Computed values

barium lead zirconium oxide Ba2PbZr3O9 in C2, +1.2% biaxial strain in the (100) plane by r²SCAN -> electron effective mass m* 0.67 m₀
magnesium gallium fluoride MgGaF5 in C2/c, -1.2% biaxial strain in the (100) plane by PBEsol -> electron effective mass m* 0.55 m₀